Calculated properties

[LDA] α-elemental bismuth (remark: doubtful: the k-mesh, or the interpolation on it, may be too coarse): mean density of states in a window of roughly ±0.2 eV centred on EF = 0.061 states/eV per atom
[PBEsol] tetragonal NiPtMn2 in P4/mmm (remark: not the ground state): mean density of states in a window of roughly ±0.2 eV centred on EF = 0.737 states/eV per atom, mean magnitude of the group velocity on the Fermi surface = 3.909 10⁵ m/s, spin polarization ratio near the Fermi energy = -14.29 %, arithmetic mean of the Voigt and Reuss shear moduli = 72.62 GPa, Young's modulus (Voigt–Reuss–Hill average) = 188.3 GPa, elastic stiffness coefficient c11 = 213.0 GPa
[PBEsol] monoclinic PdPtIr2Si4 in Pm: mean density of states in a window of roughly ±0.2 eV centred on EF = 0.151 states/eV per atom
[PBEsol] NiAs-type SnPt, under uniaxial strain of -1% in the [0001] direction: mean density of states in a window of roughly ±0.2 eV centred on EF = 0.363 states/eV per atom, mean magnitude of the group velocity on the Fermi surface = 10.11 10⁵ m/s, strain-induced change in total energy = 1.784 meV atom⁻¹, stress along the uniaxial loading direction (positive for tension) = -2.735 GPa
[PBE] trigonal Nb2N3 in P-3m1: mean density of states in a window of roughly ±0.2 eV centred on EF = 0.364 states/eV per atom
[PBEsol] CoNi2Cu2 in R3m, at 10 GPa: mean density of states in a window of roughly ±0.2 eV centred on EF = 0.914 states/eV per atom, spin polarization ratio near the Fermi energy = -51.04 %, largest atomic spin magnetic moment = 1.560 μB
[optB88-vdW] tetragonal Al2NiPt in P4/mmm, [010], [001] shear strain component = +1.12%: mean density of states in a window of roughly ±0.2 eV centred on EF = 0.383 states/eV per atom, mean magnitude of the group velocity on the Fermi surface = 7.648 10⁵ m/s, strain-induced change in total energy = 0.465 meV atom⁻¹, τ = 1.006 GPa
[WC] NbSi4C3Ge2 in P3m1: mean density of states in a window of roughly ±0.2 eV centred on EF = 0.380 states/eV per atom
[AM05] monoclinic Ni3CoSiGe3 in Pm: mean density of states in a window of roughly ±0.2 eV centred on EF = 0.298 states/eV per atom
[PBEsol] tetragonal praseodymium cuprate in I4/mmm, under uniaxial strain of -1% in the [100] direction (remark: doubtful: the cells may be in different spin or electronic states, so their differences needn't come from the stated change): mean density of states in a window of roughly ±0.2 eV centred on EF = 1.769 states/eV per atom
[r²SCAN] tetragonal SnCuO2 in P4mm (remark: doubtful): mean density of states in a window of roughly ±0.2 eV centred on EF = 0.286 states/eV per atom
[r2SCAN+rVV10] monoclinic ReSnSe2Te2 in Pm, at p = 1.5 GPa: mean density of states in a window of roughly ±0.2 eV centred on EF = 0.426 states/eV per atom
[rVV10] tetragonal PdRh in P4/mmm, under uniaxial strain of -2.4% in the [110] direction: mean density of states in a window of roughly ±0.2 eV centred on EF = 1.810 states/eV per atom, mean magnitude of the group velocity on the Fermi surface = 3.460 10⁵ m/s
[PBE] monoclinic NbTaN in Cm, (001)-plane biaxial strain: +1.6%: mean density of states in a window of roughly ±0.2 eV centred on EF = 0.398 states/eV per atom, strain-induced change in total energy = 9.125 meV atom⁻¹, mean biaxial stress (tension positive) = 6.751 GPa
[vdW-DF-C09] tetragonal CuHgAs in P4/nmm: mean density of states in a window of roughly ±0.2 eV centred on EF = 0.335 states/eV per atom
[PW91] AlB2-type tantalum diboride in P6/mmm: mean density of states in a window of roughly ±0.2 eV centred on EF = 0.338 states/eV per atom, mean magnitude of the group velocity on the Fermi surface = 8.614 10⁵ m/s